the reaction CH3C(O)NCH2* → CH3C(O)NCH* + H* on Ru(0001) by RPBE//rev-vdW-DF2 => reaction barrier measured from the adsorbed reactant 0.55 eV, transition-state energy relative to the gas-phase reactant -0.99 eV
reaction Al(CH3CH(CH2)CH3)(Me-amd)* → Al(CH3CH(CH2)CH3)* + Me-amd* on Al-terminated RuAl(100), Me-amd: N,N'-dimethylacetamidinate by optB88-vdW//rev-vdW-DF2 (remark: the same calculation in rev-vdW-DF2 missed its lab check) => reaction barrier measured from the adsorbed reactant 0.76 eV
decomposition of SiH3I* to SiH3* + I* over silicon-terminated C54 TiSi2(111) with additional preadsorbed silicon (15.4 atoms/nm²), 1.36 nm² cell by RPBE//rev-vdW-DF2 (remark: the surface itself rearranges; the layer is metastable; the reactant is unbound in this method, so this means little) => reaction barrier measured from the adsorbed reactant 0.44 eV
surface reaction CoI2_ads → CoI_ads + I_ads on CoAl(110), Al/Co termination by optB88-vdW//rev-vdW-DF2 (remark: the same calculation in rev-vdW-DF2 missed its lab check) => reaction barrier measured from the adsorbed reactant 0.35 eV
the reaction AlH(N(CH3)3)* → Al(N(CH3)3)* + H* on Rh(111) by rev-vdW-DF2 (remark: this method missed its lab check) => reaction barrier measured from the adsorbed reactant 0.04 eV
breakdown of Mo(CH2CHCH2)(CO)2 already adsorbed on molybdenum (321) into Mo(CH2CHCH2)(CO)* and CO* by RPBE//rev-vdW-DF2 (remark: the saddle has no imaginary mode on a rigid slab) => reaction barrier measured from the adsorbed reactant 0.60 eV
dissociation of adsorbed BF into adsorbed B and F on Ir(111) by optB88-vdW//rev-vdW-DF2 (remark: the same calculation in rev-vdW-DF2 missed its lab check) => reaction barrier measured from the adsorbed reactant 2.67 eV
reaction Ru(Me-amd)2* → Ru(CH3NC(CH3)NCH2)(Me-amd)* + H* on Ru/Si-terminated CsCl-type RuSi(110), Me-amd: N,N'-dimethylacetamidinate by optB88-vdW//rev-vdW-DF2 (remark: the same calculation in rev-vdW-DF2 missed its lab check; the barrier may be far too high, as the path may not begin at the reactant's lowest pose) => reaction barrier measured from the adsorbed reactant 1.46 eV
elementary step CH2NC* → CH2* + CN* over (Ni,Si)-terminated NiSi(010) indexed with b < a < c by RPBE//rev-vdW-DF2 => reaction barrier measured from the adsorbed reactant 1.14 eV
dissociation of adsorbed SiH2Br into adsorbed SiH2 and Br on Mo/Si-terminated tetragonal MoSi2(110) by optB88-vdW//rev-vdW-DF2 (remark: the same calculation in rev-vdW-DF2 missed its lab check) => reaction barrier measured from the adsorbed reactant 0.12 eV
*SiH3N(C(CH3)(NCH3))(CH3) → *Me-amd + *SiH3 on NiSi2(111) (Si-term.), Me-amd: N,N'-dimethylacetamidinate by r2SCAN+rVV10//rev-vdW-DF2 (remark: the same calculation in rev-vdW-DF2 missed its lab check; it probably has a faster way to split) => reaction barrier measured from the adsorbed reactant 0.35 eV, transition-state energy relative to the gas-phase reactant -0.86 eV
decomposition of surface-bound CHNH2 to surface-bound NH2 and CH on silicon-terminated TaSi2(10-12) by rev-vdW-DF2 (remark: this method missed its lab check; the surface itself rearranges) => reaction barrier measured from the adsorbed reactant 0.93 eV
elementary step Ir(CH2CHCH2)(CO)* → Ir(CH2CHCH2)* + CO* on IrAl(110) with mixed Al/Ir termination by optB88-vdW//rev-vdW-DF2 (remark: the same calculation in rev-vdW-DF2 missed its lab check) => reaction barrier measured from the adsorbed reactant 0.57 eV
WO2Cl2_ads → WOCl2_ads + O_ads on silicon-terminated tetragonal WSi2(112) by RPBE//rev-vdW-DF2 (remark: an earlier saddle may be higher; it probably has a faster way to split) => reaction barrier measured from the adsorbed reactant 1.17 eV, transition-state energy relative to the gas-phase reactant -0.28 eV
reaction NH* → H* + N* on Si-terminated TiSi(210) (axes b < c < a) by optB88-vdW//rev-vdW-DF2 (remark: the same calculation in rev-vdW-DF2 missed its lab check) => reaction barrier measured from the adsorbed reactant 1.54 eV
reaction AlCpI* → AlI* + (Cp)* on Al-terminated Al3Ta(110) by optB88-vdW//rev-vdW-DF2 (remark: the same calculation in rev-vdW-DF2 missed its lab check) => reaction barrier measured from the adsorbed reactant 0.64 eV
*SiBrI → *SiBr + *I on NbSi2(10-12) (Si-terminated) by optB88-vdW//rev-vdW-DF2 (remark: the same calculation in rev-vdW-DF2 missed its lab check; the saddle has no imaginary mode on a rigid slab; the surface itself rearranges; the top lies below the separated reactants or products) => reaction barrier measured from the adsorbed reactant -0.05 eV
reaction Co(EtCp)2* → Co(cyclo[C(CHCH3)CHCHCHCH])(EtCp)* + H* on Si-terminated CoSi2(111) by RPBE//rev-vdW-DF2 (remark: the barrier may be too low, as DFT didn't follow the whole path) => reaction barrier measured from the adsorbed reactant 1.59 eV, transition-state energy relative to the gas-phase reactant 1.03 eV
reaction AlH(N(CH3)3)* → Al(N(CH3)3)* + H* on Al-terminated γ-TiAl(110) by rev-vdW-DF2 (remark: this method missed its lab check) => reaction barrier measured from the adsorbed reactant 0.20 eV
surface reaction PH2_ads → PH_ads + H_ads on RhAl(110), Al/Rh termination by rev-vdW-DF2 (remark: this method missed its lab check) => reaction barrier measured from the adsorbed reactant 0.41 eV
the reaction Ni(EtCp)2* → Ni(cyclo[C(CHCH3)CHCHCHCH])(EtCp)* + H* on Al/Ni-terminated NiAl(110) by r2SCAN+rVV10//rev-vdW-DF2 (remark: the same calculation in rev-vdW-DF2 missed its lab check) => reaction barrier measured from the adsorbed reactant 1.11 eV, transition-state energy relative to the gas-phase reactant 0.09 eV
surface reaction CH2CHC_ads → CHCHC_ads + H_ads on CoSi(100), Co/Si termination by RPBE//rev-vdW-DF2 (remark: the saddle is mainly another motion than the bond's breaking) => reaction barrier measured from the adsorbed reactant 0.95 eV
transfer of one H atom from adsorbed cyclo[CH2CH2CH2CH2CHCH] to the surface, giving cyclo[CH2CH2CH2CHCHCH]*, on the silicon-terminated (110) facet of Mo3Si by rev-vdW-DF2 (remark: this method missed its lab check) => reaction barrier measured from the adsorbed reactant 0.45 eV, transition-state energy relative to the gas-phase reactant -0.18 eV
the reaction Al(CH3)BrCl* → Al(CH3)Br* + Cl* on Al-terminated Al3Ti(110) by RPBE//rev-vdW-DF2 => reaction barrier measured from the adsorbed reactant 0.20 eV, transition-state energy relative to the gas-phase reactant -0.76 eV
*MoO(OH) → *MoO2 + *H on Mo5Si3(110) (Si-terminated) by r2SCAN+rVV10//rev-vdW-DF2 (remark: the same calculation in rev-vdW-DF2 missed its lab check) => reaction barrier measured from the adsorbed reactant 1.13 eV
elementary step CHOH* → CH* + OH* on Al3Sc(111) with mixed Al/Sc termination by rev-vdW-DF2 (remark: this method missed its lab check) => reaction barrier measured from the adsorbed reactant 0.38 eV
elementary step SiHCl* → SiH* + Cl* on the Si-terminated (011) surface of MnP-type RhSi (axes b < a < c) by rev-vdW-DF2 (remark: this method missed its lab check) => reaction barrier measured from the adsorbed reactant 0.31 eV
reaction Mo(NH3)* → Mo* + NH3* on Mo/N-terminated β-Mo2N(001) by rev-vdW-DF2 (remark: this method missed its lab check) => reaction barrier measured from the adsorbed reactant 0.75 eV
Ta(CH2)(CH3)2Cl2* dissociation into Ta(CH3)2Cl2* + CH2* on the nitrogen-terminated (10-11) surface of ε-TaN by RPBE//rev-vdW-DF2 => reaction barrier measured from the adsorbed reactant 0.44 eV